{"formula": "LaSbAs2", "sg": "Cm, no. 8", "xc": "r2SCAN+rVV10", "electronic density of states at the Fermi level N(E_F) [per eV per atom]": 0.014}
{"formula": "AgPt4", "sg": "R-3m, no. 166", "xc": "r²SCAN", "real part of the dielectric function at 633 nm": -17, "ε_2 at 633 nm": 19}